First-principles data

Compound, Space group, Functional, Remark, Result
Ni2AuGa, P4/mmm, PBEsol, -, lowest optical phonon at the zone centre (negative if imaginary) 102.5 cm⁻¹; resistivity from phonons at 300 K (in the basal plane) 33.07 μΩ cm; resistivity from phonons at 300 K (along c) 24.14 μΩ cm; electron-phonon coupling constant λ 0.136; electrons' mean free path at 300 K 11.29 nm
Ag2FLiO4S, "P-42m, no. 111", r²SCAN, doubtful: the cell and its end members may not have kept one structure, energy of mixing from Ag3SO4F and Li3SO4F in the P-43m structure 20.60 meV/atom